At the RPBE level, a Si dangling bond (backed by two Si and one Ge, a model of the Pb1 centre) near the interface of SiO<sub>2</sub> on pseudomorphic Si<sub>0.5</sub>Ge<sub>0.5</sub>(001) with the in-plane lattice constant of Si (1.0 Å into the Si0.5Ge0.5 from interface 1, total charge 0, reaction: Si• + H2O → Si-OH + H) (remark: one path at one site in one model; the released atom ends up bonded, not free; an end point may not be fully relaxed; the products have a lower arrangement; the end differs between HSE06 and r2SCAN; not checked against measurements) shows an energy change from the isolated neutral dangling bond and gaseous H<sub>2</sub>O to the final state of 1.08 eV.